DFT results

[PBEsol ΔSCF on r²SCAN+rVV10 geometries] amorphous HfO2 with 6.7 OH per nm², surface Hf atom (bonded to 6 O, and to F of the adsorbate; 3.3 Å below the adsorbate-free surface's top heavy atom) beside intact adsorbed CH2F2, coverage 0.84 per nm² (remark: its lab check passed, but had no case like this; one small patch, and a learned potential made the glass; its calibration, in a metal, may not carry over; less sure for a transition metal in a compound): binding energy E_b of the hafnium 4f7/2 level with respect to the vacuum level of the surface without adsorbates (calibrated to one measured line) = 20.51 eV